According to r2SCAN+rVV10, the reaction Ga-O-H* + Zr(NMe2)4 → Ga-O-Zr(NMe2)3* + HNMe2 (next cycle's ligand exchange; following O-H* + GaMe3 → O-GaMe2* + CH4 and then O-GaMe2* + H2O → O-GaMe(OH)* + CH4 and then O-GaMe(OH)* + H2O → O-Ga(OH)2* + CH4; the grafted Ga is bonded to one O and one OH of the surface) on α-cristobalite SiO₂(101) at a hydroxyl coverage of 4.9 nm⁻² (one OH per silanol Si) (lateral cell size 1.63 nm²) (remark: includes a rearrangement of the surface; the starting surface has a lower form) has a zero-point correction to the adsorption energy before reaction of 0.05 eV.